Calculated properties

Task: estimate the r²SCAN+rVV10 result for (0001)-oriented wurtzite Al0.67Sc0.33N between short-circuited (001)-oriented TiN electrodes (tFE = 8 cation layers, ordered alloy (minority-cation zigzag chains), B1-TiN strained to match the FE, single domain, abrupt electrode/FE interfaces) (remark: not checked against measurements; the electrode is strained by up to 5.6%; a band edge is near the Fermi level in r2SCAN+rVV10, so carriers may spill into the film).
Answer: zero-field out-of-plane polarisation of the structure at the film centre, referenced to the layered hexagonal structure 98.8 μC/cm² and electric displacement field (D) at the film midplane 95.7 μC/cm²

Q: What does r²SCAN+rVV10//rev-vdW-DF2 give for the reaction MoO2Br2(g) + CH3OH(g) → Mo(s) + HCHO(g) + O2(g) + 2 HBr(g) (remark: this method missed its lab check, putting depositions too far uphill)?
A: The reaction energy (electronic) is 6.76 eV, the reaction free energy ΔG(T = 200 °C, pi = 1 bar for each gas) is 5.22 eV, the reaction free energy ΔG(T = 300 °C, pi = 1 bar for each gas) is 4.96 eV and the reaction free energy ΔG(T = 400 °C, pi = 1 bar for each gas) is 4.70 eV.

Task: estimate the TASK on r²SCAN geometries result for InP:Si (F-43m, N_Si = 6.1×10²⁰ cm⁻³, 3.12% of In sites) (periodic doping, neutral charge state, lattice vectors held at pristine r2SCAN+rVV10 values, SOC off) (remark: the same calculation in HSE06 missed its lab check; the sampled k-points may miss some valleys).
Answer: optical bandgap increase of the undoped host with as many excess electrons in a homogeneous neutralizing background 0.792 eV, electron optical effective mass (undoped host, same electron concentration, jellium background) 0.281 m_0 and bare plasma energy of the jellium-doped host at the same electron density 1.73 eV

Task: estimate the r²SCAN+rVV10 result for antipolar orthorhombic Pbca Hf0.5Zr0.5O2 with an uncompensated oxygen-vacancy concentration of 1.56% of O sites (unstressed, disorder represented by a single Hf16Zr16O63 quasirandom cell) (remark: not checked against measurements).
Answer: shortest axis of the pseudocubic unit cell 5.012 angstrom, pseudocubic lattice parameter bpc, with apc ≤ bpc ≤ cpc 5.056 angstrom and longest pseudocubic lattice parameter 5.240 angstrom

Task: estimate the transition-state theory on optB88-vdW//r²SCAN+rVV10 result for the reaction HfI4 → HfI3* + I* at a full inhibitor layer of butanethiol (bound by BuSH → C4H9S* + ½ H2; 6.1 per nm²), less one molecule per cell, on Cu(111) (clean surface) (A = 1.48 nm², P = 10 Pa) (remark: not checked against measurements; from a constrained structure, not a true saddle; includes a rearrangement of the surface; the inhibitors move aside, over an unknown barrier; the top may be a constrained point on the way into the layer; with estimated vibrations).
Answer: decadic logarithm of the rate coefficient in s⁻¹ for reaction out of the adsorbed state at 250 °C -0.4

Q: What does CCSD(T)//ωB97X-D3(BJ) give for the gas-phase ion-pair formation e⁻ + Ge(SiH3)2 → Ge(SiH3)⁺ + SiH3⁻ + e⁻ (remark: not checked against measurements)?
A: The thermodynamic threshold (T = 0 K) is 8.63 eV.

Q: What does PBEsol + Boltzmann transport give for dizirconium silicide [I4/mcm] (remark: the same calculation in r2SCAN missed its lab check)?
A: The electron-phonon resistivity at 673 K along [100] is 73.4 uOhm cm, the c-axis phonon-limited resistivity at 673 K is 28.6 uOhm cm and the direction-averaged phonon-limited resistivity at 673 K is 48.2 uOhm cm.

Task: estimate the harmonic transition-state theory on rev-vdW-DF2 result for SiI2(ads) → SiI(ads) + I(ads) on Si-terminated tetragonal MoSi2(112) (remark: this method missed its lab check on barriers; a pose with a barely broken bond is lower).
Answer: log10 k_fwd (s⁻¹) at 200 °C 11.8, log10 k_fwd (s⁻¹) at 300 °C 11.9 and log10 k_fwd (s⁻¹) at 400 °C 11.9